vacuum-separated Hf0.5Zr0.5O2 (-111) slab containing 6 cation layers and constructed from the monoclinic structure (space group P21/c), Hf and Zr in alternate planes, with 2 H2O taken up on each face per 44 Å² cell by r2SCAN on r2SCAN+rVV10 geometries (remark: not checked against measurements) → relative energy (references: bulk monoclinic P21/c and free H2O, 0 K) 48.0 meV per cation
freestanding (112)-oriented tetragonal HfO2 (P42/nmc) thin film with a thickness of 8 cation layers, indexed on a 3.6 × 3.6 × 5.2 Å cell, with 4 H2O taken up on each face per 36 Å² cell by PBEsol on r2SCAN+rVV10 geometries (remark: not checked against measurements; it may have no barrier to the lower form; only metastable) → relative energy (references: bulk monoclinic P21/c and free H2O, 0 K) -58.1 meV per cation